Calculated properties

## KPd3H (space group Pm-3m)
r²SCAN+rVV10 results
formation energy from the elements: 0.10 eV/atom

## Cs2CaCl4 (space group I4/mmm)
r²SCAN results
formation energy from the elements: -2.52 eV/atom

## Ca2CuSi (space group Amm2)
r²SCAN results
volume: 24.1 Å3/atom

## NbSn2 (space group Fddd), (111) face
r²SCAN+rVV10 results
surface energy σ: 1.40 J m⁻²